Computed values

CH3CHC(ads) on Ir(211) by rev-vdW-DF2 => shortest bond from adsorbate C to surface Ir 1.99 Å, longest C-C bond length within the adsorbate 1.50 Å, C-H bond length within the adsorbate 1.10 Å